DFT results

Q: What does DFT-PBE give for KY2CuS4 (Cmcm) (-1% biaxial strain in the (001) plane)?
A: The calculated energy gap is 0.88 eV.

Q: What does rigid-ion Morse (force field) give for CaBa4O5 (I4/mmm, #139) (+0.8% biaxial strain in the (100) plane)?
A: The E_strain is 0.858 meV/atom and the average of the two in-plane principal stresses (tension taken as positive) is 0.872 GPa.

Task: estimate the PET-OMat-S (machine-learned potential) result for In12CuAg2Au (Pmm2, #25) (-1.6% biaxial strain in the (100) plane).
Answer: average volume per atom 25.2 Å^3/atom

Task: estimate the DFT-PBE result for H2GeMoO6 (R-3, #148).
Answer: electron band mass 1.38 m₀

Q: What does DFT-PBEsol give for Cr2SeTe (Amm2) (-1.5% biaxial strain in the (100) plane)?
A: The average volume per atom is 19.0 Å^3/atom.

Task: estimate the rev-vdW-DF2 result for arsenic pentafluoride (I4/m, #87) (-0.5% biaxial strain in the (001) plane).
Answer: E_strain 0.152 meV/atom and average of the two in-plane principal stresses (tension taken as positive) -0.126 GPa

Q: What does DFT-PBEsol give for La3FeAl2O9 (P4/mmm) (+2% biaxial strain in the (110) plane, other dimensions held) (remark: doubtful)?
A: The maximum spin magnetic moment on a single atom is 2.109 μ_B.

Q: What does DFT-PBEsol give for NiScSb (F-43m, #216) (on the lattice of YNiSb) (remark: doubtful: the gap is so narrow that the bands may be inverted)?
A: The electron band mass is 0.86 m₀.

Task: estimate the PBE+D3(BJ) result for sodium bismuth sulfide (R-3m, #166) (at 4.5 GPa).
Answer: average volume per atom 21.4 Å^3/atom

Task: estimate the PET-OMat-S (machine-learned potential) result for Cr2VWMn4 (R-3m) (remark: without LO-TO splitting).
Answer: top zone-centre optical mode 261 1/cm

Q: What does DFT-PBE give for Cd2Zn2S3Se (P3m1) (remark: doubtful)?
A: The mean electronic dielectric constant ε∞ is 6.579 and the n_avg (long-wavelength limit, mean over directions) is 2.565.

Task: estimate the DFT-PBE result for tetragonal tungsten disilicide.
Answer: bulk modulus K 219 GPa
Measurements on WSi2 (I4/mmm) find a bulk modulus of 222 GPa.